orthorhombic Ca₈Bi₄SO (Cmmm, #65) by HSE06+D3(BJ) (remark: doubtful: it includes the strain energy of another functional's geometry) -> enthalpy of mixing ΔH_mix from the I4/mmm end members Ca₄Bi₂O and Ca₄Bi₂S -18.39 meV per atom